Q: What does DFT-HSE06 give for MgTiIrGa (F-43m)?
A: The computed minimum vertical gap between the valence and conduction bands is 1.72 eV, the computed electronic band gap E_g with SOC included is 1.49 eV and the computed SOC-corrected minimum direct gap is 1.66 eV.

Q: What does DFT-HSE06 give for Rb₂CoBr₄ (Pnma)?
A: The computed minimum vertical gap between the valence and conduction bands is 4.19 eV.

Q: What does DFT-HSE06 give for C₈H₅ClN₂O₂ (P2₁/c)?
A: The computed minimum vertical gap between the valence and conduction bands is 3.02 eV and the computed electronic band gap E_g with SOC included is 3.00 eV.

Task: estimate the r2SCAN+rVV10 result for C₁₉H₁₆BrP (P2₁).
Answer: computed minimum vertical gap between the valence and conduction bands 2.72 eV

Task: estimate the DFT-HSE06 result for usovite-type Ba₂CaCuV₂F₁₄.
Answer: computed minimum vertical gap between the valence and conduction bands 3.30 eV

Task: estimate the DFT-HSE06 result for K₃Li₂PtF₉ (P-3m1).
Answer: computed minimum vertical gap between the valence and conduction bands 4.87 eV, computed electronic band gap E_g with SOC included 4.67 eV and computed SOC-corrected minimum direct gap 4.68 eV

Q: What does DFT-HSE06 give for monoclinic indium digermanate?
A: The computed minimum vertical gap between the valence and conduction bands is 3.86 eV and the computed electronic band gap E_g with SOC included is 3.86 eV.
In the lab, it shows a band gap of 4.43 eV.

Q: What does DFT-HSE06 give for diindium trioxide (R3m)?
A: The computed minimum vertical gap between the valence and conduction bands is 2.48 eV and the computed electronic band gap E_g with SOC included is 2.03 eV.
Experimentally, In2O3 (Ia-3) has a band gap of 2.7 eV. Experimentally, In2O3 (cubic, Ia-3) has a band gap of 2.6 eV (indirect, forbidden).

Task: estimate the DFT-HSE06 result for V₄O₃F₉ (P1).
Answer: computed minimum vertical gap between the valence and conduction bands 2.64 eV

Task: estimate the DFT-HSE06 result for C6H16Cl6N4O4Re (P-1).
Answer: computed minimum vertical gap between the valence and conduction bands 3.50 eV

Q: What does r2SCAN+U give for Tl₂FeF₅ (P4/mmm)?
A: The computed minimum vertical gap between the valence and conduction bands is 3.26 eV and the computed electronic band gap E_g with SOC included is 3.22 eV.

Q: What does DFT-HSE06 give for Cs6Po2O (P-3m1)?
A: The computed minimum vertical gap between the valence and conduction bands is 2.37 eV, the computed electronic band gap E_g with SOC included is 1.71 eV and the computed SOC-corrected minimum direct gap is 1.77 eV.

Q: What does DFT-HSE06 give for NaTl3VCl6 (R-3m)?
A: The computed minimum vertical gap between the valence and conduction bands is 2.70 eV and the computed electronic band gap E_g with SOC included is 2.42 eV.

Task: estimate the DFT-HSE06 result for Na₃Sr₂NpO₆ (C2/m).
Answer: computed minimum vertical gap between the valence and conduction bands 3.24 eV

Task: estimate the DFT-HSE06 result for Hf3SnO8 (P2).
Answer: computed minimum vertical gap between the valence and conduction bands 5.63 eV, computed electronic band gap E_g with SOC included 5.51 eV and computed SOC-corrected minimum direct gap 5.63 eV

Q: What does DFT-HSE06 give for C₁₅H₁₅IN₂O₄ (Cc)?
A: The computed minimum vertical gap between the valence and conduction bands is 3.35 eV, the computed electronic band gap E_g with SOC included is 3.30 eV and the computed SOC-corrected minimum direct gap is 3.33 eV.

Task: estimate the DFT-HSE06 result for AgScTe₂ (P-4m2).
Answer: computed minimum vertical gap between the valence and conduction bands 2.56 eV, computed electronic band gap E_g with SOC included 1.86 eV and computed SOC-corrected minimum direct gap 2.39 eV

Task: estimate the r2SCAN+rVV10 result for C8H8CuN14O4 (P21/c).
Answer: computed minimum vertical gap between the valence and conduction bands 2.02 eV

Q: What does DFT-HSE06 give for C₂₂H₃₂Cl₂Cu₂N₆O₁₀ (P-1)?
A: The computed minimum vertical gap between the valence and conduction bands is 3.23 eV.

Q: What does DFT-HSE06 give for CuGa₄AlTe₈ (P-42m)?
A: The computed minimum vertical gap between the valence and conduction bands is 0.96 eV, the computed electronic band gap E_g with SOC included is 0.72 eV and the computed SOC-corrected minimum direct gap is 0.72 eV.

Task: estimate the r2SCAN+rVV10 result for C12H12N10NiO4S2 (P-1).
Answer: computed minimum vertical gap between the valence and conduction bands 2.56 eV

Q: What does DFT-HSE06 give for CsRb3Ag2Bi2 (Pm)?
A: The computed minimum vertical gap between the valence and conduction bands is 1.36 eV, the computed electronic band gap E_g with SOC included is 0.97 eV and the computed SOC-corrected minimum direct gap is 1.25 eV.

Task: estimate the DFT-HSE06 result for K₄PbF₆ (R-3c).
Answer: computed minimum vertical gap between the valence and conduction bands 6.21 eV, computed electronic band gap E_g with SOC included 5.57 eV and computed SOC-corrected minimum direct gap 5.57 eV

Q: What does DFT-HSE06 give for MnFe₅(PO₄)₆ (P1)?
A: The computed minimum vertical gap between the valence and conduction bands is 2.37 eV.